tetragonal LaRh2Al9 [I41/amd, no. 141] was studied in r²SCAN, where its principal component of the electric field gradient at the lanthanum site equals -3.36 ×10²¹ V/m², its electric field gradient asymmetry η at the lanthanum nucleus equals 0.00, its unsigned quadrupole coupling constant (QCC) of La equals 16.7 MHz, its highest nuclear quadrupole resonance frequency of lanthanum equals 3.58 MHz, its principal component of the electric field gradient at the rhodium site equals 2.92 ×10²¹ V/m² and its electric field gradient asymmetry η at the rhodium nucleus equals 0.76.
Within r²SCAN, hexagonal Zr2Ni3Ge [P63/mmc, no. 194] is found to have a C_abs/V of a small sphere in water (400–700 nm) of 13 μm²/μm³ and a C_abs/V of a small sphere in water (700–1350 nm) of 4.3 μm²/μm³.
Within r²SCAN, tetragonal FeRh2Pt [I-4m2, no. 119] is found to have an elastic stiffness constant C11 of 335 GPa, an elastic stiffness constant C12 of 217 GPa, an elastic stiffness constant C13 of 178 GPa, an elastic stiffness constant C33 of 345 GPa, an elastic stiffness constant C44 of 143 GPa and an elastic stiffness constant C66 of 154 GPa.
orthorhombic CaNi2P4 [Fddd, no. 70] was studied in r²SCAN, where its principal component of the electric field gradient at the calcium site equals 1.57 ×10²¹ V/m², its electric field gradient asymmetry η at the calcium nucleus equals 0.78, its unsigned quadrupole coupling constant (QCC) of Ca equals 1.55 MHz, its highest nuclear quadrupole resonance frequency of calcium equals 0.310 MHz, its principal component of the electric field gradient at the nickel site equals -1.93 ×10²¹ V/m² and its electric field gradient asymmetry η at the nickel nucleus equals 0.52.
orthorhombic Y2MgSn2 [Immm, no. 71] was studied in r²SCAN, where its Y 4d projected DOS at the Fermi level (states/eV per Y atom) equals 0.90, its Sn 5s projected DOS at the Fermi level (states/eV per Sn atom) equals 0.030 and its Sn 5p projected DOS at the Fermi level (states/eV per Sn atom) equals 0.20.
orthorhombic Na2CaVO(PO4)2 [Pnma, no. 62] was studied in r2SCAN+U, where its b-axis electron effective mass equals 5.9 m_0 and its conduction-band effective mass along c equals 46 m_0.
Within r²SCAN, monoclinic Ti2Mn4Al3C3 [C2/c, no. 15] is found to have an average Bader volume per Ti atom of 9.9 Å^3, an average Bader volume per Mn atom of 11.8 Å^3, an average Bader volume per Al atom of 15.1 Å^3 and an average Bader volume per C atom of 10.3 Å^3.
Within r²SCAN, tetragonal Zr2TaIn [P4/mmm, no. 123] is found to have a density of states at the Fermi energy of 0.89 per eV per atom.
orthorhombic BiP5O14 [Pnma, no. 62] was studied in r²SCAN, where its 2p-projected electron count per O site in the occupied bands equals 5.0 and its DOS-weighted average of E − E_VBM over occupied O 2p states equals -2.93 eV.
Within r²SCAN, cubic Mn2ZrAl [Fm-3m, no. 225] is found to have a CIELAB lightness L* of 74, a CIELAB a* (+ red, − green) of 8, a color parameter b* of 8 and a CIELAB chroma of 11.
tetragonal Pd2Pt9Cu [P4/mmm, no. 123] was studied in r²SCAN, where its ρλ product along the least favorable axis equals 7.99 ×10⁻¹⁶ Ω m² and its degree of spin polarization of the current equals 2 %.
Sr5Ti4MoO15 [Cmmm] was studied in r2SCAN+U, where its d(log moment)/d(log volume) equals 0.52 and its bulk modulus (K) equals 187 GPa.
PtAu5Zn8 [I-4] was studied in r²SCAN, where its average Bader volume per Pt atom equals 21.6 Å^3, its average Bader volume per Au atom equals 21.6 Å^3 and its average Bader volume per Zn atom equals 12.2 Å^3.
Within r2SCAN+rVV10, CsAuS2 [P4/mbm] is found to have an atomic volume of 28.4 Å³ per atom.
Within r²SCAN, SrTiPd6 [P4/mmm] is found to have a 3d-projected electron count per Ti site in the occupied bands of 2.6, an occupied Ti 3d band center relative to the Fermi level of -2.61 eV, a 4d-projected electron count per Pd site in the occupied bands of 9.4 and an occupied Pd 4d band center relative to the Fermi level of -2.64 eV.
Nb9Pt4Ge [I4/mcm] was studied in r²SCAN, where its CIELAB lightness L* equals 82, its CIELAB a* (+ red, − green) equals 1, its color parameter b* equals 2 and its CIELAB chroma equals 2.
monoclinic Ca4In3Ge4 [C2/m, no. 12] was studied in r²SCAN, where its ε_2 at 0.5 eV excluding the intraband (Drude) term equals 25, its ε_2 at 0.75 eV excluding the intraband (Drude) term equals 27, its ε_2 at 1 eV excluding the intraband (Drude) term equals 28, its ε_2 at 1.25 eV excluding the intraband (Drude) term equals 26, its ε_2 at 1.5 eV excluding the intraband (Drude) term equals 24 and its ε_2 at 2 eV excluding the intraband (Drude) term equals 23.
tetragonal K4RuO4 [I4/m, no. 87] was studied in r²SCAN, where its average Bader volume per K atom equals 19.5 Å^3, its average Bader volume per Ru atom equals 20.2 Å^3 and its average Bader volume per O atom equals 16.2 Å^3.
Within r²SCAN, CuMn4InSe8 [F-43m] is found to have a shear modulus G of 19.7 GPa, an elastic modulus of 53.8 GPa, a Poisson's ratio of 0.37, a ρ_calc of 5.50 g cm⁻³, a bulk modulus (K) of 67.0 GPa and a Ranganathan–Ostoja-Starzewski anisotropy index of 2.0.
Within r2SCAN+rVV10, rhombohedral TlHoS2 [R-3m, no. 166] is found to have a B_0 of 54 GPa.
orthorhombic PaBr2Cl2 [Cmmm, no. 65] was studied in HSE, where its calculated smallest direct band-gap energy E_g,dir equals 2.77 eV.
Within r²SCAN, tetragonal Ca11Re4O24 [I41, no. 80] is found to have a 5d-projected electron count per Re site in the occupied bands of 3.9, an occupied Re 5d band center relative to the Fermi level of -6.93 eV, a 2p-projected electron count per O site in the occupied bands of 5.1 and an occupied O 2p band center relative to the Fermi level of -4.38 eV.
monoclinic C8H4O6U [C2/c, no. 15] was studied in r²SCAN, where its r2SCAN band gap without spin-orbit coupling equals 2.19 eV.
Ca2ZnFeSi4O12 [C2] was studied in r2SCAN+U, where its ⟨q_Bader⟩(Ca) equals 1.64 e, its ⟨q_Bader⟩(Zn) equals 1.43 e, its ⟨q_Bader⟩(Fe) equals 1.52 e, its ⟨q_Bader⟩(Si) equals 3.32 e and its ⟨q_Bader⟩(O) equals -1.62 e.
rhombohedral Na3U4O12 [R-3, no. 148] was studied in HSE, where its maximum absolute local magnetic moment on U (atomic-sphere integration) equals 0.89 μB.
Within r²SCAN, LiGdW2O8 [P2/c] is found to have a b-axis electron effective mass of 4.3 m_0, an electron effective mass m* along a direction tilted 6° from the reciprocal axis a* of 5.2 m_0 and a m_e* (6° from [001]) of 17 m_0.
monoclinic CuN4O10 [P21/m, no. 11] was studied in r2SCAN+rVV10, where its elastic stiffness constant C44 equals 11.2 GPa, its elastic stiffness constant C55 equals 11.5 GPa, its elastic stiffness constant C66 equals 18.0 GPa, its elastic stiffness constant C15 equals -1.6 GPa, its elastic stiffness constant C25 equals -3.6 GPa and its elastic stiffness constant C35 equals -0.8 GPa.
Within r²SCAN, SrCa6Mg6 [Immm] is found to have a ⟨q_Bader⟩(Sr) of 1.14 e, a ⟨q_Bader⟩(Ca) of 1.11 e and a ⟨q_Bader⟩(Mg) of -1.30 e.
Within r²SCAN, hexagonal SmCdGa [P-62m, no. 189] is found to have a C_abs/V of a small sphere in water (400–700 nm) of 12 μm²/μm³ and a C_abs/V of a small sphere in water (700–1350 nm) of 3.9 μm²/μm³.
Within HSE, triclinic Ba2EuBiO6 [P-1, no. 2] is found to have a calculated energy band gap of 3.39 eV.
Within r²SCAN, Ti3PdN [Cmcm] is found to have a width of the energy range where the principal components of Re ε differ in sign of 0.00 eV and an average interband ε₂ between 800 and 2500 nm of 41.
Within r2SCAN+U+rVV10, trigonal KMnCrCl6 [P-31c, no. 163] is found to have a m_e* of 25.00 m_0.